the first transition state in the aqueous oxidation of the Si-H bond of Si(SiH3)F2-H (a cluster model of silicon) by H2SO5, 3 further explicit waters, etchant at 1 mol/L, its parts already together, multistep oxidation; at this point: Si-O forms and H transfer by B3LYP-D4/C-PCM => Si-H distance (bond to the leaving group) 1.482 Å, magnitude of the imaginary frequency 236 cm-1, Si-O distance (forming bond) 1.967 Å, angle between the forming bond and the bond to the leaving group 78 degrees
amorphous oxide of In and Ga in the atomic ratio 1:2, O atom (bonded to 3 Ga; 2.90 Å from the defect) at an O vacancy (charge 0; the missing O was bonded to 3 Ga; nearest metals Ga at 1.6 Å, Ga at 1.7 Å, Ga at 2.3 Å, Ga at 2.9 Å and Ga at 3.1 Å) by LAK on r2SCAN geometries (remark: such values missed their lab check; a learned potential made the glass) => quadrupole coupling C_Q of ¹⁷O 5.13 MHz
hydroxylated anatase TiO₂(001) surface (4.7 terminal OH/nm²), surface O atom (bonded to 2 Ti; 1.4 Å below the adsorbate-free surface's top heavy atom) beside intact adsorbed butanal, coverage 0.78 per nm² by r2SCAN ΔSCF on r2SCAN+rVV10 geometries (remark: the real surface's full reconstruction is left out; at best metastable, as a reacted form is lower; a bond of the surface opens) => core-level O 1s binding energy (from the vacuum level of the adsorbate-free surface, calibrated to one measured line) 535.62 eV, core-level O 1s binding-energy shift (relative to the substrate's own line) -0.03 eV, initial-state part of the O 1s shift (relative to the substrate's own line) -0.22 eV, final-state (screening) part of the O 1s shift (relative to the substrate's own line) 0.19 eV
non-polar orthorhombic (Pbcn) HfO2 with Sr on 3.12% of the cation sites and Mo on 3.12% of the cation sites, stress-free, one quasi-random Hf30SrMoO64 cell by r2SCAN+rVV10 (remark: not checked against measurements) => energy relative to the polar Pca21 phase 48.5 meV per formula unit
MgF₂ (110), ligand transfer F* + BCl3 → Cl* + BFCl2, which hands Cl to a top Mg atom (originally bonded to 5 F; already with 1 Cl in place of as many F), 1.58 nm² cell by RPBE//r2SCAN+rVV10 (remark: r2SCAN+rVV10 missed its lab check on barriers; a lower path may exist; the product has a lower form) => overall barrier (largest rise from any state to a later one, desorption included) 1.04 eV
GaSb (space group F-43m) doped with 5.5×10²⁰ cm⁻³ C occupying 3.12% of the Sb sublattice, periodic array of neutral dopants, at the undoped r2SCAN+rVV10 lattice, no spin-orbit coupling by LAK on r2SCAN geometries (remark: not checked against measurements) => Fermi level below the valence band edge (undoped host with as many holes in jellium) 0.254 eV
pristine Ta-terminated θ-TaN (0001) surface, ordered monolayer of the carboxylic acid C19H38O2 (R-COOH → RCOO* + ½ H2, R = octadecyl), 5.38 molecules per nm², 2 per cell by rev-vdW-DF2 (remark: this kind of calculation missed its lab check; such tilts were far too large; a carboxylate has bent over, and binds through its carbon too) => mean tilt of the tails from the surface normal 28 degrees
MeOH adsorbed on bare Ni(100), coverage 1.04 per nm², intact by rev-vdW-DF2 => shortest bond from adsorbate O to surface Ni 2.18 Å
hydroxylated bixbyite In₂O₃(111) with 3.4 bridging OH/nm², reaction OH* + N2H4 → NHNH2* + H2O (surface group's replacement), 1.78 nm² cell by r2SCAN+rVV10 => length of the new In-N bond in the product 2.35 Å
amorphous In-Ga-Zn-O (In:Ga:Zn = 1:4:1), Zn atom (bonded to 5 O; 2.91 Å from the defect) at an O vacancy holding one H (charge -1; as H on metal; the missing O was bonded to 2 Ga; nearest metals Ga at 1.9 Å, Ga at 2.3 Å, Zn at 2.6 Å, Ga at 2.9 Å and Zn at 3.0 Å) by r2SCAN (remark: such values missed their lab check; a learned potential made the glass; metals trap two of the electrons, and in HSE06 such forms are almost never as stable as charge +1) => quadrupole coupling C_Q of ⁶⁷Zn -12.8 MHz, field-gradient asymmetry η 0.67
aqueous-phase scission of the silicon–germanium bond in SiF₃-Ge(SiH₃)₃ (a molecular model for SiGe) by the F⁻ ion, 3 further explicit waters, etchant at 1 mol/L, associative path by LC-ωPBE-D3(BJ)/SMD//B3LYP-D4 (remark: this method missed its lab check; the change with temperature is unreliable; rough, as its top isn't a saddle; ωB97M-V's barriers for Ge and SiGe are far above those from measured etch rates) => log10 of the Eyring rate per bond in s⁻¹ (80 °C, 1 mol/L of etchant) 6.7
m-ZrO₂, fluorine–fluorine defect pair (F_O–Fᵢ), charge +1, spin 1/2, on the O site with 3 Zr at a mean 2.09 Å, about C1 symmetry by DD-PBE0 on HSE06 geometries => net spin on all the F atoms 0.13 electrons, net spin on all the O atoms 0.90 electrons, net spin on all the Zr atoms -0.03 electrons